Computed values

- α-quartz SiO2 [P3221], Mg on Si's site next to interstitial H, net spin 1 μB at charge -2 and 0 μB at charge -3: HSE06 hybrid DFT (remark: one charge is never the lowest (negative U); the pair isn't bound at some charges; an unsure charge correction; such energies were too low in their lab check) E_opt (vertical), electron photoionization to the conduction band from charge -3 4.61 eV, classical (Franck-Condon) emission energy for radiative hole capture at charge -3 3.21 eV
- a-InGaZnO4 obtained at a quenching rate of 3 K ps⁻¹, O atom (bonded to 1 In and 3 Zn at 1.91 to 2.16 Å), non-defective cell, melt-quench realization 4: HSE06 on r²SCAN geometries (remark: such values missed their lab check; a learned potential made the glass) ¹⁷O quadrupolar coupling constant C_Q 1.91 MHz
- Sb2 cluster on W(110), most favorable lying-down configuration: r²SCAN+rVV10 closest Sb···Sb contact within the cluster 3.12 Å, shortest distance to a surface W atom 2.70 Å, Bader net charge on the supported cluster (positive = electron-deficient) -0.52 e, cluster net spin magnetic moment from Hirshfeld analysis 0.0 μ_B, metal–support adhesion energy of the whole cluster, with the free cluster held in its adsorbed shape (positive if bound) 7.97 eV
- hydroxylated anatase TiO2(001), OH_t density = 4.7 nm⁻² (t = terminal), reaction O-Ti(NMe2)3* + H2O → O-Ti(NMe2)2(OH)* + HNMe2 (co-reactant's ligand exchange; following O-H* + Ti(NMe2)4 → O-Ti(NMe2)3* + HNMe2; the grafted Ti is bonded to one O of the surface), lateral cell area of 1.28 nm²: transition-state theory on r²SCAN+rVV10 (remark: this method missed its lab check on barriers; a barrierless path may exist; a higher saddle may lie on the way; a lower path may exist) log10 of the reaction rate per free site in s⁻¹ from the gas at 1 Torr and 100 °C 1.6, log10 of the reaction rate per free site in s⁻¹ from the gas at 1 Torr and 200 °C 1.7, log10 of the reaction rate per free site in s⁻¹ from the gas at 1 Torr and 300 °C 1.8, log10 of the reaction rate per free site in s⁻¹ from the gas at 1 Torr and 400 °C 1.9, log10(k/s⁻¹) from the adsorbed state at 100 °C 3.6, log10(k/s⁻¹) from the adsorbed state at 200 °C 5.5